DFT results

| compound | symmetry | case | functional | remark | ΔE^f (q = +1, E_F = E_v, hydrostatic, ΔV/V_0 = -1.5%) [meV] | ΔE^f (q = +1, E_F = E_v, hydrostatic, ΔV/V_0 = +1.5%) [meV] | formation energy at -2% (001) biaxial strain relative to the unstrained crystal, charge state +1, Fermi level at the valence band maximum [meV] | formation energy at +2% (001) biaxial strain relative to the unstrained crystal, charge state +1, Fermi level at the valence band maximum [meV] | strain-induced shift in formation energy for charge state q = +1 with E_F at the valence band maximum, uniaxial stress along [100], ε = -1% [meV] | strain-induced shift in formation energy for charge state q = +1 with E_F at the valence band maximum, uniaxial stress along [100], ε = +1% [meV] |
|---|---|---|---|---|---|---|---|---|---|---|
| monoclinic HfO2 | P21/c | Sc on Hf's site next to interstitial Cu, in its lowest form at each charge | HSE06 | the supercell may bias an open shell's anisotropy; not checked against measurements | 102 | -112 | 204 | -222 | 52 | -54 |